Crystal & Space group & System & Theory & Remark & Result \\
\hline
Sn$_5$Ge$_2$Pb$_3$ & #44 & - & GGA-PBEsol & - & energy of formation 0.2 eV per atom \\
AgScMg$_4$ & #123 & - & SCAN+rVV10 & - & volume 21 Å³ per atom \\
BaMoPO6 & P312 & - & GGA-PBEsol & not the ground state & elastic constant C44 35.52 GPa; largest spin moment on one atom 0.560 μB; Poisson's ratio (Hill average) 0.330; longitudinal speed of sound in a polycrystal 5.946 km/s; transverse speed of sound in a polycrystal 2.995 km/s; elastic Debye temperature 419.9 K \\
Al$_4$GaNAs$_4$ & #44 & under 6 GPa & GGA-PBEsol & - & lowest optical phonon at the zone centre (negative if imaginary) 62.16 cm⁻¹ \\
PbIn$_2$MgCl$_6$ & #146 & - & GGA-PBEsol & - & volume 28 Å³ per atom \\
ZrLi$_2$KCsSe$_4$ & #3 & - & r²SCAN & - & lowest optical phonon at the zone centre (negative if imaginary) 21.42 cm⁻¹; mean electronic relative permittivity 3.779; long-wavelength refractive index (mean over directions) 1.944 \\
CuPtRhTa & #216 & - & HSE & - & density of states within about 0.2 eV of the Fermi level 0.565 states/eV per atom; mean Fermi velocity 4.792 10⁵ m/s \\
Hf2WGa3 & R-3m & - & GGA-PBEsol & - & energy of formation -0.4 eV per atom \\
PbSrBa$_2$S$_4$ & #10 & - & GGA-PBEsol & - & theoretical band gap 2.0 eV \\
CaPb$_4$Te$_5$ & #139 & - & LDA & doubtful: it includes the strain energy of another functional's geometry & energy of formation -0.6 eV per atom \\
Nb$_2$FePb$_3$O$_9$ & #164 & - & r²SCAN & - & density of states within about 0.4 eV of the Fermi level 0.172 states/eV per atom; spin polarisation near the Fermi level -85.60 %; largest spin moment on one atom 3.770 μB \\
CrAl & Cmcm & - & PBEsol+SOC & - & density of states within about 0.2 eV of the Fermi level 0.849 states/eV per atom; largest spin moment on one atom 0.600 μB; largest orbital moment on one atom, in size 0.004 μB \\
BiSbF$_6$ & #38 & - & r²SCAN & - & mean electron mass 0.99 electron masses \\
Ir$_2$TaMg & #47 & - & GGA-PBEsol & - & lowest optical phonon at the zone centre (negative if imaginary) 99.54 cm⁻¹ \\
NbWCuAl$_{3}$ & No. 160 & - & LDA & - & energy of formation -0.3 eV per atom \\
ZrSn$_2$F$_8$ & #12 & ε$_{biax}$ = -2.4% in the (001) plane & rVV10 & - & longest distance from Sn to its first shell of neighbours 2.425 Å; strain normal to the (001) plane 3.711 % \\